{"compound": "Ge₂Os₅Ti₃", "space_group": "R3̄m, #166", "method": "r²SCAN", "magnetic moment [μB per atom]": 0.00}
{"compound": "rock-salt strontium monoxide", "space_group": "Fm3̄m, #225", "method": "HSEsol", "magnetic moment [μB per atom]": 0.00}